compound, system, method, remark, result
surface reaction HCOOH(ads) → HCOO(ads) + H(ads) on Cp-covered Ir(211) (1.6 Cp nm⁻²), cell cross-section 1.82 nm^2, r²SCAN+rVV10//rev-vdW-DF2, the same calculation in rev-vdW-DF2 missed its lab check on clean surfaces' barriers; any barrier to entering the layer is left out, energy of the transition state relative to the gas-phase reactant -1.12 eV
splitting of surface-bound HCOOH into surface-bound COOH and one H adatom on Ru(10-15) with C6H5C2H5 preadsorbed at an areal density of 1.8 nm⁻², "1.69 nm² cell, PhEt: ethylbenzene", RPBE//rev-vdW-DF2, any barrier to entering the layer is left out; the saddle is mainly another motion than the bond's breaking; the top lies below the separated reactants or products, energy of the transition state relative to the gas-phase reactant -0.50 eV
decomposition of surface-bound MoO2I2 to surface-bound MoOI2 and O on Mo(110) with 10.7 coadsorbed CO per nm², cell cross-section 1.12 nm^2, RPBE//rev-vdW-DF2, the saddle has no imaginary mode on a rigid slab, "energy of the transition state relative to the gas-phase reactant 2.81 eV; energy of the transition state less that on the clean surface, both relative to the gas 6.45 eV"
the reaction AlH3(N(CH3)3)* → AlH2(N(CH3)3)* + H* on Al-terminated Al3Ti(110) precovered with 7.1 CH3 per nm², 1.4 nm² cell, r²SCAN+rVV10//rev-vdW-DF2, "the same calculation in rev-vdW-DF2 missed its lab check on clean surfaces' barriers; the layer has a lower arrangement that the search missed; the layer rearranges into a higher form than its reference, and a lower one may exist; the search may have missed a lower arrangement of the layer; the layer is metastable", "energy of the transition state relative to the gas-phase reactant -0.79 eV; energy of the transition state less that on the clean surface, both relative to the gas 0.82 eV"